Computed values

DFT-r2SCAN run on MgIn2Ga3 in C2/c finished: electrons per atom (filled shells, In 5s) = 1.2, band centre from the Fermi level (filled shells, In 5s) = -5.07 eV, electrons per atom (filled shells, In 5p) = 2.0, band centre from the Fermi level (filled shells, In 5p) = -3.72 eV, electrons per atom (filled shells, Ga 4s) = 1.3, band centre from the Fermi level (filled shells, Ga 4s) = -5.51 eV
r2SCAN+rVV10 run on C18H10F8N2O2 in C2/c finished: electrons per atom (filled shells, C 2p) = 2.5, band centre from the valence band top (filled shells, C 2p) = -5.50 eV, electrons per atom (filled shells, H 1s) = 0.7, band centre from the valence band top (filled shells, H 1s) = -5.37 eV, electrons per atom (filled shells, O 2p) = 4.7, band centre from the valence band top (filled shells, O 2p) = -2.69 eV
DFT-r2SCAN run on YPd2ZnGa2 in P-3m1 finished: electrons per atom (filled shells, Ga 4s) = 1.3, band centre from the Fermi level (filled shells, Ga 4s) = -6.71 eV, electrons per atom (filled shells, Ga 4p) = 2.4, band centre from the Fermi level (filled shells, Ga 4p) = -2.85 eV
r2SCAN+U run on BaCo2V2O8 in R-3 finished: electrons per atom (filled shells, O 2p) = 5.0, band centre from the valence band top (filled shells, O 2p) = -3.09 eV
DFT-r2SCAN run on Li6AtBr5 in C2/m finished: electrons per atom (filled shells, At 6p) = 5.7, band centre from the valence band top (filled shells, At 6p) = -0.88 eV, electrons per atom (filled shells, Br 4p) = 5.7, band centre from the valence band top (filled shells, Br 4p) = -2.15 eV
DFT-r2SCAN run on Zr6MoCo5 in Cmmm finished: electrons per atom (filled shells, Zr 4d) = 3.1, band centre from the Fermi level (filled shells, Zr 4d) = -2.19 eV, electrons per atom (filled shells, Mo 4d) = 5.6, band centre from the Fermi level (filled shells, Mo 4d) = -1.56 eV, electrons per atom (filled shells, Co 3d) = 7.8, band centre from the Fermi level (filled shells, Co 3d) = -2.25 eV
DFT-r2SCAN run on Co2NiRh5 in I4/mmm finished: electrons per atom (filled shells, Co 3d) = 7.6, band centre from the Fermi level (filled shells, Co 3d) = -2.96 eV, electrons per atom (filled shells, Ni 3d) = 8.7, band centre from the Fermi level (filled shells, Ni 3d) = -2.05 eV, electrons per atom (filled shells, Rh 4d) = 8.3, band centre from the Fermi level (filled shells, Rh 4d) = -2.96 eV
DFT-r2SCAN run on Zr3NiIr2GaAl2 in Amm2 finished: electrons per atom (filled shells, Zr 4d) = 3.0, band centre from the Fermi level (filled shells, Zr 4d) = -2.77 eV, electrons per atom (filled shells, Ni 3d) = 8.9, band centre from the Fermi level (filled shells, Ni 3d) = -2.24 eV, electrons per atom (filled shells, Ir 5d) = 8.0, band centre from the Fermi level (filled shells, Ir 5d) = -3.26 eV